First-principles data

[r2SCAN meta-GGA] BiCdO3 (space group R3): bulk modulus = 116 GPa